Calculated properties

r²SCAN+rVV10 run on orthorhombic BiGaSe3 (Ama2) finished: calculated density = 5.90 g/cm^3, formation energy with respect to competing phases = 35 meV/atom, E_coh = 3.25 eV/atom
HSE06 run on Sr4NiO6 (R-3c) finished: calculated lowest direct bandgap = 2.90 eV
r²SCAN run on CsRbIn2S4 (C2/c) finished: average volume per atom = 31.4 Å3/atom
HSE06 run on AgZnGaS3 (Cm) finished: calculated lowest direct bandgap = 2.03 eV
r²SCAN run on orthorhombic KTcO3 (Cmmm) finished: average volume per atom = 12.6 Å3/atom
r²SCAN+rVV10 run on orthorhombic GaAsO4 (Imma) finished: energy separation to the next conduction band at the CBM = 1.89 eV, smallest energy separation to the next band among states near the valence band maximum = 0.00 eV, minimum eigenvalue of the hole effective-mass tensor = 0.97 m_e, mh* along the heaviest direction = 12.4 m_e, splitting between the spin-up and spin-down valence band maxima = 0.00 eV, separation ΔE between the top valence band and the next lower band at the hole band edge = 0.14 eV
PBEsol run on CoPt2 (P63mc) finished: compression modulus = 260 GPa
r²SCAN+rVV10 run on monoclinic CrUO6 (C2/m) finished: formation energy from the elements = -2.48 eV/atom
HSE06 run on orthorhombic Na2SiAs2 (Ibam) finished: calculated electronic band gap = 1.29 eV
optB86b-vdW run on hexagonal GaCl2F (P63/m) finished: net magnetic moment μ = 0.00 μ_B/atom
r²SCAN+rVV10 run on rhombohedral SnS2 (R-3m) finished: G-modulus = 23 GPa, Young's modulus = 57 GPa
r²SCAN run on MnTiN2 (P4/mmm) finished: net magnetic moment μ = 0.00 μ_B/atom
r²SCAN run on tetragonal La4Ge2N (I4/mmm) finished: calculated density = 6.11 g/cm^3, formation energy with respect to competing phases = 67 meV/atom, E_coh = 5.07 eV/atom, total density of states (TDOS) at EF = 0.51 per eV per atom
the study of adsorption in HSE06 (starting from r²SCAN+rVV10's structures) run on Zn2Mo3O8 (P63mc), (11-20) surface, slab: large finished: adsorption energy E_ads of CO calculated with the HSE06 hybrid functional = -0.56 eV
r²SCAN+U run on triclinic Co2Mn3O9 (P-1) finished: calculated density = 5.55 g/cm^3, formation energy with respect to competing phases = 51 meV/atom
r²SCAN run on monoclinic Lu2MgZrS6 (C2/m) finished: calculated density = 4.82 g/cm^3, formation energy with respect to competing phases = 38 meV/atom, E_coh = 5.39 eV/atom
r²SCAN run on YMoS3 (P-31m) finished: net magnetic moment μ = 0.00 μ_B/atom
DD-r²SCANH with spin-orbit coupling run on rhombohedral NaSbSe2 (R-3m) finished: minimum direct energy gap less the fundamental gap with the dielectric-dependent hybrid DD-r²SCANH = 0.18 eV
r²SCAN run on triclinic AlZr3Ti5WO20 (P-1) finished: average volume per atom = 10.5 Å3/atom
r²SCAN+rVV10 run on orthorhombic ScVO4 (Cmcm) finished: formation energy from the elements = -3.17 eV/atom
r²SCAN run on Hf4Ta4GeSi8As3SeS3 (P4mm) finished: compression modulus = 145 GPa
r²SCAN+D4 run on trigonal CuTe (P3m1) finished: compression modulus = 52 GPa
r²SCAN run on hexagonal Cr3GeC6Te2 (P-6m2) finished: calculated density = 4.55 g/cm^3, E_coh = 5.47 eV/atom, total density of states (TDOS) at EF = 0.185 per eV per atom
r²SCAN run on triclinic MnAl7Nb8O31F (P1) finished: formation energy from the elements = -3.03 eV/atom